Computed values

When C on Si's site in beta-Si3N4 (P63/m) (charge -1, spin 1/2, about C1 symmetry, nucleus: Si with 4 N at 1.72 to 1.75 Å, 2.72 Å from the atom with the most spin) is calculated with DD-PBE0 on HSE06 geometries (remark: this charge is never the stable one; the isotropic part lacks core polarization), the ²⁹Si isotropic hf coupling (A_xx + A_yy + A_zz)/3 is -48.3 MHz and the anisotropic HF interaction constant b for ²⁹Si (defined by A∥ = a + 2b) is -2.38 MHz. We ran HSE06 on Mg_{Si}-V_{O} in α-quartz silica (P3₂21, #154) (charge -1, spin 1/2, about C1 symmetry, nucleus: Si with 3 O at 1.61 to 1.62 Å, with the most spin) (remark: the isotropic part lacks core polarization) and found that its ²⁹Si isotropic hf coupling (A_xx + A_yy + A_zz)/3 is -993 MHz and its anisotropic HF interaction constant b for ²⁹Si (defined by A∥ = a + 2b) is -54.3 MHz. We ran r²SCAN on HSE06 geometries on N_{C}-V_{C} in zinc-blende silicon carbide (3C polytype, charge 0, spin 1/2, about Cs symmetry, nucleus: Si with 2 C at 2.01 to 2.02 Å and 3 Si at 2.37 to 2.64 Å, 2.63 Å from the atom with the most spin) (remark: the isotropic part lacks core polarization) and found that its ²⁹Si isotropic hf coupling (A_xx + A_yy + A_zz)/3 is 84.1 MHz and its anisotropic HF interaction constant b for ²⁹Si (defined by A∥ = a + 2b) is -8.27 MHz. When B_{Si}-Crᵢ in silicon-I (charge +1, spin 2, about Cs symmetry, nucleus: Si with 4 Si at 2.36 to 2.42 Å and 1 Cr at 2.82 Å, 2.82 Å from the atom with the most spin, mean of 2 alike) is calculated with HSE06 (remark: the isotropic part lacks core polarization), the ²⁹Si isotropic hf coupling (A_xx + A_yy + A_zz)/3 is -3.25 MHz and the anisotropic HF interaction constant b for ²⁹Si (defined by A∥ = a + 2b) is -1.57 MHz. We ran DD-PBE0 on HSE06 geometries on V_{O}-Hᵢ in sinoite (disilicon dinitride oxide) (charge -2, spin 1/2, about C1 symmetry, nucleus: Si with 1 O at 1.65 Å and 3 N at 1.69 to 1.76 Å, 3.4 Å from the atom with the most spin) (remark: the isotropic part lacks core polarization) and found that its ²⁹Si isotropic hf coupling (A_xx + A_yy + A_zz)/3 is -38.6 MHz and its anisotropic HF interaction constant b for ²⁹Si (defined by A∥ = a + 2b) is -1.36 MHz.